Calculated properties

[the Wannier-Mott model (on r2SCAN's masses and permittivity)] MgBe2P2 in P-3m1 (remark: by the Wannier-Mott model): computed electron–hole binding energy counted in the optical gap E_opt = 0.04 eV
[the Wannier-Mott model (on r2SCAN's masses and permittivity)] Au3 K3 P2 in No. 166 (remark: by the Wannier-Mott model): computed electron–hole binding energy counted in the optical gap E_opt = 0.05 eV
[the Wannier-Mott model (on r2SCAN's masses and permittivity)] Li1 Mg2 Te3 Tl1 in No. 156: computed electron–hole binding energy counted in the optical gap E_opt = 0.06 eV
[the Wannier-Mott model (on r2SCAN's masses and permittivity)] Li1 Lu1 N2 Zn1 in No. 156 (remark: by the Wannier-Mott model): computed electron–hole binding energy counted in the optical gap E_opt = 0.04 eV
[the Wannier-Mott model (on r2SCAN's masses and permittivity)] baddeleyite-type niobium oxynitride (remark: by the Wannier-Mott model): computed electron–hole binding energy counted in the optical gap E_opt = 0.08 eV
[the Wannier-Mott model (on r2SCAN's masses and permittivity)] Cl2 In1 Tl1 in No. 11: computed electron–hole binding energy counted in the optical gap E_opt = 0.12 eV
[the Wannier-Mott model (on r2SCAN's masses and permittivity)] As1 H7 Si7 in No. 1 (remark: by the Wannier-Mott model): computed electron–hole binding energy counted in the optical gap E_opt = 0.11 eV
[the Wannier-Mott model (on r2SCAN's masses and permittivity)] Ge2 Li2 Mg5 Te8 in No. 164 (remark: by the Wannier-Mott model): computed electron–hole binding energy counted in the optical gap E_opt = 0.03 eV